DFT results

rev-vdW-DF2//r2SCAN+rVV10 run on bare W(110), reaction HfCp(NMe2)3 → Hf(C5H5)(NMe2)2* + NMe2* (HfCp(NMe2)3 = (cyclopentadienyl)tris(dimethylamido)hafnium) at a full inhibitor layer of ethanol (bound by EtOH → C2H5O* + ½ H2; 6.7 per nm²), less one molecule per cell,, 1.48 nm² cell (remark: not checked against measurements; a product has no bond to the surface, and might desorb; the reference layer relaxed to a lower form) finished: reaction energy from the separated reactants to the adsorbed products = 1.50 eV
RPBE//rev-vdW-DF2 run on Al(CH3)3* dissociation into Al(CH3)2* and CH3* on Mo(111) (remark: this method puts whole depositions too far uphill) finished: reaction energy at infinite separation of the adsorbed species = 0.05 eV
r2SCAN+rVV10 run on amorphous SiO2 surface with an OH density of 4.1 nm⁻², reaction O-H* + (O)2GaEt* → (O)3Ga* + C2H6 (later ligand exchange; following O-H* + GaEt3 → O-GaEt2* + C2H6 and then O-H* + O-GaEt2* → (O)2GaEt* + C2H6; the grafted Ga is bonded to two O of the surface), 1.45 nm² cell (remark: not checked against measurements; may be largely strain; one patch of a glass that a learned potential made) finished: E_rxn to fully separated products = 1.02 eV, energy of reaction to the adsorbed products (desorption not included) = 0.62 eV, desorption energy E_des (gaseous product) = 0.40 eV
ωB97M-V//r2SCAN+rVV10 run on amorphous HfO2 with 6.7 OH per nm², reaction pyrrole → NC4H4* + H* (by N-H scission), 1.19 nm² cell (remark: not checked against measurements; one patch of a glass that a learned potential made) finished: reaction energy to the adsorbed products relative to the separated reactants (annealed surface) = -0.76 eV
r2SCAN+rVV10//rev-vdW-DF2 run on reaction Me-amd* → CH3NC(CH2)NCH3* + H* on Ru(10-11), Me-amd: N,N'-dimethylacetamidinate (remark: not checked against measurements) finished: reaction energy at infinite separation of the adsorbed species = -0.24 eV
optB88-vdW//r2SCAN+rVV10 run on clean Cu(111) surface, reaction Ru(tmm)(CO)3 → Ru(tmm)(CO)2* + CO* (Ru(tmm)(CO)3 = tricarbonyl(trimethylenemethane)ruthenium) at a full inhibitor layer of CF3COOH (bound by CF3COOH → C2O2F3* + ½ H2; 6.1 per nm²), less one molecule per cell,, 1.48 nm² cell (remark: not checked against measurements; a surface atom is drawn up, over an unknown barrier; the inhibitors move aside, over an unknown barrier) finished: reaction energy from the separated reactants to the adsorbed products = 0.47 eV
r2SCAN+rVV10 run on clean Si(001)-(2×1) apart from the reaction site, reaction AsH2* → AsH* + H* (decomposition of an adsorbed fragment; the group's H moves to a surface Si atom that is bonded to its site, and its As atom bonds to a surface Si atom that is bonded to its site) at neighbouring atoms of two dimers in one row (Si-AsH2 and Si-H), 2.36 nm² cell (remark: not checked against measurements; the reference surface isn't in its lowest form) finished: ΔE to the best-site product found = -1.37 eV
rev-vdW-DF2 run on elementary step SiI3OCH(CH3)2* + * → CH3CH(CH3)O* + SiI3* on Si-terminated TiSi2(111) in the C54 phase (remark: not checked against measurements) finished: reaction energy at infinite separation of the adsorbed species = -0.78 eV
optB88-vdW//rev-vdW-DF2 run on the reaction SiCl2F2* → SiClF2* + Cl* on Si-terminated Mo3Si(110) (remark: not checked against measurements) finished: reaction energy at infinite separation of the adsorbed species = -0.99 eV
r2SCAN+rVV10 run on Ru(0001) surface covered by disordered RuO2 with 3.8 OH/nm² (Ru native-oxide model), reaction O-[C3H9Si]* + MoCl5 → O-MoCl4* + [C3H9Si]Cl at a full inhibitor layer of (dimethylamino)trimethylsilane (bound by SiMe3(NMe2) + H* → SiC3H9* + C2H7N; 2.5 per nm²), less one molecule per cell,, 1.57 nm² cell (remark: not checked against measurements; a surface atom is drawn up, over an unknown barrier; its electronic state is in doubt; one patch of a glass that a learned potential made; other bonds change too) finished: reaction energy from the separated reactants to the adsorbed products = -0.78 eV
r2SCAN+rVV10//rev-vdW-DF2 run on reaction Rh(Me-amd)(CO)* → Rh(CO)* + Me-amd* on Rh(111), Me-amd: N,N'-dimethylacetamidinate (remark: this method puts whole depositions too far uphill; the slab's lower magnetic state isn't used) finished: reaction energy at infinite separation of the adsorbed species = 0.54 eV
ωB97M-V//r2SCAN+rVV10 run on amorphous Al2O3 surface with an OH density of 7.2 nm⁻², reaction Mo(cht)(CO)3 → Mo(cht)(CO)2* + CO (Mo(cht)(CO)3 = tricarbonyl(cycloheptatriene)molybdenum) at a full inhibitor layer of ethanol (bound by EtOH + OH* → C2H5O* + H2O; 5.4 per nm²), less one molecule per cell,, 1.11 nm² cell (remark: not checked against measurements; a spectator ligand has slipped on or left its metal; one patch of a glass that a learned potential made; the separated products may be too high; the slab has a lower form) finished: overall energy change of reaction from isolated reactants to isolated products = 1.23 eV